PBEsol ΔSCF on r2SCAN geometries predicts that an Al atom (bonded to 2 O at 1.82 to 1.84 Å and 4 Ti at 2.77 to 2.87 Å; in the electrode's outer plane) in a stack of amorphous HfO2 between Ti3AlC(001) electrodes (remark: atoms' shifts narrowly missed their lab check; one small model of the interface; the stack's own moments are left out; the frozen core made Al's shifts 12% off in test molecules) has a core-level Al 2p binding-energy shift (relative to the mean line inside the electrode) of 0.61 eV, an initial-state part of the Al 2p shift (relative to the mean line inside the electrode) of 0.33 eV and a final-state (screening) part of the Al 2p shift (relative to the mean line inside the electrode) of 0.28 eV.
r2SCAN ΔSCF predicts that As replacing Al (AsAl) in wurtzite aluminum nitride [P6₃mc] (charge 0, atom: Al with 5 N at 1.93 to 2.06 Å, 4.7 Å from the defect) (remark: such values missed their lab check, which had only other elements) has a core-level Al 2p binding-energy shift (relative to the perfect crystal) of -0.29 eV, an initial-state part of the Al 2p shift (relative to the perfect crystal) of -0.19 eV and a final-state (screening) part of the Al 2p shift (relative to the perfect crystal) of -0.10 eV.
r2SCAN ΔSCF predicts that a Ga–O defect pair (Ga_Al–Oᵢ) in alpha-alumina (charge 0, atom: Al with 7 O at 1.84 to 2.28 Å, 1.8 Å from the defect) (remark: such values missed their lab check, which had only other elements) has a core-level Al 2p binding-energy shift (relative to the perfect crystal) of 0.17 eV, an initial-state part of the Al 2p shift (relative to the perfect crystal) of 0.18 eV and a final-state (screening) part of the Al 2p shift (relative to the perfect crystal) of -0.01 eV.
PBEsol ΔSCF on HSE06 geometries predicts that an Al atom (bonded to 5 O at 1.79 to 2.19 Å; 1.7 Å from the defect's centre; 2.0 Å into the amorphous Al2O3 from the interface) at an O vacancy (charge +2; 0.3 Å into the amorphous Al2O3 from the interface) in a stack of amorphous HfO₂ film on amorphous Al₂O₃ (remark: atoms' shifts narrowly missed their lab check; one small model of the interface; includes a wider rearrangement of the stack; atoms move off their sites; the defect has rebonded away from its first site; the frozen core made Al's shifts 12% off in test molecules) has a core-level Al 2p binding-energy shift (relative to the mean line inside the amorphous Al2O3 without the defect) of 0.57 eV, an initial-state part of the Al 2p shift (relative to the mean line inside the amorphous Al2O3 without the defect) of 0.69 eV and a final-state (screening) part of the Al 2p shift (relative to the mean line inside the amorphous Al2O3 without the defect) of -0.12 eV.
r2SCAN ΔSCF on HSE06 geometries predicts that an Al atom (bonded to 3 N at 1.88 to 1.89 Å; 1.9 Å from the defect's centre; 1.0 Å into the Al0.25Ga0.75N from the interface at the N face (000-1) of GaN) at an N vacancy (charge 0; spin moment 1 μB; 0.9 Å into the GaN from the interface at the N face (000-1) of GaN) in a stack of fully strained Al₀.₂₅Ga₀.₇₅N on (0001) GaN (remark: atoms' shifts narrowly missed their lab check; one small model of the interface; the alloy is an ordered stand-in; the mean of any spin-split line; includes a move of the unpaired electrons, which photoemission may not show; the frozen core made Al's shifts 12% off in test molecules) has a core-level Al 2p binding-energy shift (relative to the mean line inside the Al0.25Ga0.75N without the defect) of -0.01 eV.
HSE06 ΔSCF predicts that an Al atom (bonded to 1 H at 1.62 Å and 3 O at 1.71 to 1.81 Å; bonded to the added H; at the interface) at interstitial H (charge -1; 0.3 Å into the amorphous SiO2 from the interface) in a stack of amorphous Al2O3 on amorphous SiO2 (remark: atoms' shifts narrowly missed their lab check; one small model of the interface; includes a wider rearrangement of the stack; atoms move off their sites; the frozen core made Al's shifts 12% off in test molecules) has a core-level Al 2p binding-energy shift (relative to the mean line inside the amorphous Al2O3 without the defect) of -1.01 eV.
PBEsol ΔSCF on HSE06 geometries gives an Al atom (bonded to 6 O at 1.84 to 2.05 Å; 0.1 Å into the amorphous ZrO2 from the interface) in a stack of amorphous ZrO₂ film on amorphous Al₂O₃ (remark: atoms' shifts narrowly missed their lab check; one small model of the interface; the frozen core made Al's shifts 12% off in test molecules; includes this model's interface dipole) a core-level Al 2p binding-energy shift (relative to the mean line inside the amorphous Al2O3) of -0.40 eV, an initial-state part of the Al 2p shift (relative to the mean line inside the amorphous Al2O3) of -0.01 eV and a final-state (screening) part of the Al 2p shift (relative to the mean line inside the amorphous Al2O3) of -0.39 eV.
HSE06 ΔSCF predicts that an Al atom (bonded to 4 O at 1.71 to 1.80 Å; 1.5 Å into the amorphous Al2O3 from the interface) in a stack of Al₂O₃ on the In-terminated InP(001) surface (remark: atoms' shifts narrowly missed their lab check; one small model of the interface; the frozen core made Al's shifts 12% off in test molecules) has a core-level Al 2p binding-energy shift (relative to the mean line inside the amorphous Al2O3) of -0.59 eV.
HSE06 ΔSCF predicts that an Al atom (bonded to 3 N at 1.86 Å; 2.0 Å from the defect's centre; 6.0 Å into the Al0.25Ga0.75N from the interface at the Ga face (0001) of Al0.25Ga0.75N) at an N vacancy (charge +1; 6.1 Å into the Al0.25Ga0.75N from the interface at the N face (000-1) of Al0.25Ga0.75N) in a stack of Al2O3 on Al0.25Ga0.75N(0001) (remark: atoms' shifts narrowly missed their lab check; one small model of the interface; the glass has partly ordered; the frozen core made Al's shifts 12% off in test molecules) has a core-level Al 2p binding-energy shift (relative to the mean line inside the Al0.25Ga0.75N without the defect) of 0.83 eV.
HSE06 ΔSCF gives an Al atom (bonded to 5 O at 1.81 to 1.93 Å; 3.4 Å into the amorphous Al2O3 from the interface) in a stack of Al2O3 on Ga-terminated GaAs(001) (remark: atoms' shifts narrowly missed their lab check; one small model of the interface; the frozen core made Al's shifts 12% off in test molecules) a core-level Al 2p binding-energy shift (relative to the mean line inside the amorphous Al2O3) of 0.03 eV.
PBEsol ΔSCF on HSE06 geometries gives an Al atom (bonded to 4 O at 1.75 to 1.80 Å; 3.2 Å from the defect's centre; 0.4 Å into the amorphous Al2O3 from the interface) at interstitial H (charge +1; 2.2 Å into the amorphous InGaZnO4 from the interface) in a stack of amorphous Al₂O₃ film on amorphous InGaZnO₄ (remark: atoms' shifts narrowly missed their lab check; one small model of the interface; includes a wider rearrangement of the stack; the frozen core made Al's shifts 12% off in test molecules) a core-level Al 2p binding-energy shift (relative to the same atom without the defect) of 0.51 eV, an initial-state part of the Al 2p shift (relative to the same atom without the defect) of 0.51 eV and a final-state (screening) part of the Al 2p shift (relative to the same atom without the defect) of 0.00 eV.
PBEsol ΔSCF on r2SCAN geometries gives an added Al atom (bonded to 1 O at 1.95 Å and 8 W at 2.65 to 3.18 Å; in the electrode's outer plane) at Al on W's site (in the electrode's outer plane) in a stack of sandwich of non-crystalline Al₂O₃ between tungsten (110) slabs enriched in oxygen by 6.2 atoms per nm² (remark: atoms' shifts narrowly missed their lab check; one small model of the interface; the stack has a lower, rebuilt form; includes a wider rearrangement of the stack; the shift's zero is unsure by a few tenths of an eV; the frozen core made Al's shifts 12% off in test molecules) a core-level Al 2p binding-energy shift (relative to the mean line 3 to 5.5 Å from the metal in the amorphous Al2O3 without the defect) of -2.36 eV, an initial-state part of the Al 2p shift (relative to the mean line 3 to 5.5 Å from the metal in the amorphous Al2O3 without the defect) of -0.94 eV and a final-state (screening) part of the Al 2p shift (relative to the mean line 3 to 5.5 Å from the metal in the amorphous Al2O3 without the defect) of -1.42 eV.
r2SCAN ΔSCF on HSE06+D3(BJ) geometries gives an Al atom (bonded to 4 O at 1.74 to 1.81 Å; 5.7 Å into the amorphous Al2O3 from the interface) in a stack of amorphous Al₂O₃ layer on the SnO(001) substrate (remark: atoms' shifts narrowly missed their lab check; one small model of the interface; the frozen core made Al's shifts 12% off in test molecules) a core-level Al 2p binding-energy shift (relative to the mean line inside the amorphous Al2O3) of -0.03 eV.
PBEsol ΔSCF on HSE06 geometries gives an Al atom (bonded to 4 O at 1.74 to 1.76 Å; 4.3 Å into the amorphous Al2O3 from the interface) in a stack of amorphous Al2O3 on amorphous In3GaZn2O8 (remark: atoms' shifts narrowly missed their lab check; one small model of the interface; the frozen core made Al's shifts 12% off in test molecules) a core-level Al 2p binding-energy shift (relative to the mean line inside the amorphous Al2O3) of -0.45 eV, an initial-state part of the Al 2p shift (relative to the mean line inside the amorphous Al2O3) of -0.54 eV and a final-state (screening) part of the Al 2p shift (relative to the mean line inside the amorphous Al2O3) of 0.09 eV.
HSE06 ΔSCF on r2SCAN geometries gives an Al–F defect pair (AlSn–FO) in rutile tin dioxide (charge 0, atom: Al with 5 O at 1.83 to 1.93 Å and 1 F at 2.25 Å, part of the defect) (remark: such values missed their lab check, which had only other elements) a core-level Al 2p binding-energy shift (relative to Al on Sn's site at charge -1) of 0.48 eV.
HSE06 ΔSCF predicts that an Al atom (bonded to 6 O at 1.82 to 2.25 Å; 2.6 Å into the amorphous Al2O3 from the interface) in a stack of amorphous Al₂O₃ layer on the ZnO(112̄0) substrate (remark: atoms' shifts narrowly missed their lab check; one small model of the interface; the frozen core made Al's shifts 12% off in test molecules) has a core-level Al 2p binding-energy shift (relative to the mean line inside the amorphous Al2O3) of -0.21 eV.
PBEsol ΔSCF on r2SCAN geometries gives an Al–N defect pair (AlC–NC) in C (carbon) [Fd3̄m] (charge 0, atom: Al with 1 N at 1.76 Å and 3 C at 1.76 Å, part of the defect) (remark: such values missed their lab check, which had only other elements) a core-level Al 2p binding-energy shift (relative to Al on C's site at charge -1) of 1.77 eV.
r2SCAN ΔSCF gives an Al atom (bonded to 4 O at 1.75 to 1.79 Å; 5.0 Å into the amorphous Al2O3 from the electrode's outer plane) in a stack of TaN(001)/a-Al₂O₃/TaN(001) MIM structure with 4.8 added oxygen atoms per nm² (remark: atoms' shifts narrowly missed their lab check; one small model of the interface; the stack has a lower, rebuilt form; the shift's zero is unsure by a few tenths of an eV; the frozen core made Al's shifts 12% off in test molecules) a core-level Al 2p binding-energy shift (relative to the mean line 3 to 5.5 Å from the metal in the amorphous Al2O3) of 0.11 eV.
HSE06 ΔSCF gives an Al atom (bonded to 6 O at 1.81 to 2.02 Å; 2.1 Å into the amorphous Al2O3 from the interface) in a stack of amorphous Al₂O₃ film on amorphous InGaZn₄O₇ (remark: atoms' shifts narrowly missed their lab check; one small model of the interface; the frozen core made Al's shifts 12% off in test molecules) a core-level Al 2p binding-energy shift (relative to the mean line inside the amorphous Al2O3) of -0.45 eV.
PBEsol ΔSCF on r2SCAN geometries predicts that an Al–O defect pair (AlGa–ON) in wurtzite gallium nitride (charge +1, atom: Al with 3 N at 1.87 to 1.88 Å and 1 O at 1.90 Å, part of the defect) (remark: such values missed their lab check, which had only other elements) has a core-level Al 2p binding-energy shift (relative to Al on Ga's site at charge 0) of 0.88 eV.
HSE06 ΔSCF on r2SCAN geometries predicts that an As-on-Al antisite defect (AsAl) in cubic aluminum arsenide (charge 0, atom: Al with 4 As at 2.45 to 2.46 Å, 4.1 Å from the defect) (remark: such values missed their lab check, which had only other elements) has a core-level Al 2p binding-energy shift (relative to the perfect crystal) of 0.00 eV.
HSE06 ΔSCF gives an Al atom (bonded to 4 O at 1.72 to 1.80 Å; 1.5 Å into the amorphous Al2O3 from the interface) in a stack of In₀.₅Ga₀.₅As(110) with an overlayer of Al₂O₃ (remark: atoms' shifts narrowly missed their lab check; one small model of the interface; the alloy is an ordered stand-in; the frozen core made Al's shifts 12% off in test molecules) a core-level Al 2p binding-energy shift (relative to the mean line inside the amorphous Al2O3) of -0.71 eV.